Crystal & Space group & System & Functional & Remark & Result \\
\hline
Mg2Pd3Sb & P-3m1 & neutral Pd-on-Mg antisite (site 1 of 3), 36-atom cell & r²SCAN & - & density of states within about 0.4 eV of the Fermi level 0.360 states/eV per atom \\
Cd$_{4}$MgS$_{3}$Te$_{2}$ (100) & No. 119 & 8.6 Å film & HSE06 & - & mean distance to the nearest neighbour 2.575 Å; distance between the film's outermost nuclei 7.340 Å; shortest distance between two atoms 2.488 Å \\
CuNiRhTa & No. 119 & - & SevenNet-l3i5 (machine-learned potential) & - & formation energy -0.35 eV per atom \\
Mn3Ni & I4/mmm & (100) surface, 3.5 Å film & HSE06 & - & work function 3.62 eV \\
Al$_{3}$Ti & No. 139 & substitutional In impurity at the Al site (site 3 of 5), 4.17% In & AM05 & - & density of states within about 0.4 eV of the Fermi level 0.398 states/eV per atom \\
Ni$_{5}$Se$_{2}$Si & No. 139 & two-dimensional crystal, 1 layer & r²SCAN+D3(BJ) & - & cleavage energy 0.64 J/m² \\
Pt2Sn5 & R-3m & (10-11) surface, 7.8 Å film & HSE06 & doubtful & density of states within about 0.2 eV of the Fermi level 0.353 states/eV per atom \\
HfZn$_{8}$ & No. 139 & - & MACE-MPA-0 (machine-learned potential) & - & elastic constant C44 43.96 GPa; Poisson's ratio (Hill average) 0.329 \\
Co$_{4}$Ge$_{6}$Hf (001) & No. 121 & 12.8 Å film & HSE03 & doubtful: it includes the strain energy of another functional's geometry & surface energy 1.40 J/m² \\
Ge$_{2}$NbRu$_{3}$ & No. 123 & neutral Ge on the Nb site, 24-atom cell, from the pure elements & PET-OMAD-S (machine-learned potential) & - & formation energy -0.02 eV \\
Al$_{2}$RhRu$_{2}$Ta & No. 99 & neutral Ta monovacancy (8-fold site), 48-atom cell, from the pure elements & PET-MAD-S 1.6 (machine-learned potential) & - & formation energy 4.10 eV \\
As$_{4}$Ga$_{3}$In & No. 38 & - & r²SCAN+D3(BJ) & doubtful: it includes the strain energy of another functional's geometry & energy of mixing from InAs and GaAs in the P42/mnm structure 18.82 meV/atom \\
CuGa$_{2}$LaMg (100) & No. 119 & 6.4 Å film & HSE06 & - & work function 3.39 eV \\
AgBC$_{4}$N$_{4}$ & No. 215 & - & GW (G0W0 from r²SCAN) & - & median energy of the optical transitions 11.44 eV \\
Co$_{6}$Cu$_{3}$NiRu$_{6}$ & No. 42 & - & PET-OMat-S (machine-learned potential) & - & transverse speed of sound in a polycrystal 2.885 km/s; elastic Debye temperature 416.3 K \\
As$_{2}$CoIrTi$_{2}$ & No. 115 & - & SevenNet-l3i5+D3(BJ) (machine-learned potential) & - & elastic Debye temperature 299.9 K \\
CrPd$_{14}$Te & No. 123 & neutral Pd monovacancy (site 2 of 5), 32-atom cell, from the pure elements & SevenNet-0 (machine-learned potential) & - & formation energy 0.71 eV \\
NbRh$_{2}$Zn (100) & No. 139 & 4.0 Å film & PBEsol+DMFT & - & largest lasting moment of a d shell in the paramagnet 0.245 μB; largest instantaneous moment of a d shell 1.734 μB; mass enhancement of the quasiparticles 1.157 \\
GaInP$_{2}$ (11$\bar{2}$0) & No. 166 & 9.9 Å film & WC & - & electron affinity 4.01 eV \\
AlAs$_{5}$Ga$_{2}$In$_{2}$ (100) & No. 119 & 8.2 Å film & r²SCAN & - & electron affinity 3.92 eV \\
In$_{2}$PdSc (001) & No. 63 & 14.5 Å film & PBEsol & - & surface energy 1.38 J/m² \\
AlGa$_{3}$In$_{4}$Sb$_{8}$ & No. 6 & substitutional Si impurity at the Ga site (site 1 of 3), 1 in 6 & HSE06 & - & calculated gap between filled and empty levels 0.000 eV \\
Sr2Pb4TeSe5 & C2 & - & PBEsol & - & volume 29.8 Å³ per atom \\
GeNi$_{2}$Si & No. 4 & - & rSCAN & - & density of states within about 0.4 eV of the Fermi level 0.385 states/eV per atom \\